Computed values

PET-MAD-S 1.6 (machine-learned potential) run on Ga3Al3P2Sb4 [P3m1] finished: lowest q = 0 optical phonon frequency ν_opt (minus sign if imaginary) = 33.86 cm⁻¹
DFT-PBEsol run on orthorhombic Cd₆MgO₇ [Imm2] finished: bulk modulus B0 = 106 GPa
HLE17 run on KGeH3 [R3m] finished: me* = 0.73 m₀
PET-MAD-S 1.6+D3(BJ) (machine-learned potential) run on monoclinic Hg₄MgSSeTe₃ [Cm] finished: lowest q = 0 optical phonon frequency ν_opt (minus sign if imaginary) = 13.10 cm⁻¹